[r²SCAN with half a core hole] a-InGaZnO4 (cooling rate 270 K/ps), O atom (of a hydroxyl; neighbours Zn at 2.04 Å (which has 5 O), In at 2.22 Å (6 O); H at 0.972 Å; 0.97 Å from the defect) at interstitial H (charge +1; as a hydroxyl; nearest metals Zn at 2.5 Å, Ga at 2.6 Å, In at 2.6 Å, Zn at 2.9 Å and In at 3.1 Å) (remark: such values missed their lab check; a learned potential made the glass): shift of the onset of the O K-edge absorption (relative to the same atom without the defect) = 1.47 eV, shift of the centroid of the O K-edge absorption (relative to the same atom without the defect) = 1.29 eV